Crystal	Space group	System	Method	Remark	Reduction in lattice thermal conductivity at room temperature [%]	Thermal resistivity increment ΔW (300 K) [m K/kW]
3C-SiC	F-43m	Br on C's site, charge +1, no free-carrier scattering, 1e20 defects/cm³	r²SCAN + T-matrix and Boltzmann transport	this method missed its lab check on dopants that give free carriers; the defect's scattering is probably a little low; may not be converged in the phonon mesh	60	3.0
ZnSe	-	hydrogen interstitial (Hᵢ), charge +1, no free-carrier scattering, 1e20 defects/cm³	r²SCAN + T-matrix and Boltzmann transport	this method missed its lab check on dopants that give free carriers; the defect's scattering is probably a little low; rough, as an atom is too loosely held to be harmonic	40	37
α-Al2O3	R-3c	V on Al's site, charge +2, no free-carrier scattering, 1e20 defects/cm³, averaged over directions	PBEsol (partly with r²SCAN force constants) + T-matrix and Boltzmann transport	the same calculation in r2SCAN missed its lab check on dopants that give free carriers; the defect's scattering is probably a little low	18	6.0
bixbyite In2O3	Ia-3	Na on In's site, C2-symmetric In site, charge -2, no free-carrier scattering, 1e20 defects/cm³	PBEsol (partly with r²SCAN force constants) + T-matrix and Boltzmann transport	the same calculation in r2SCAN missed its lab check on dopants that give free carriers; the defect's scattering is probably a little low; the change in the bonds probably reaches beyond the atoms calculated	9.2	7.9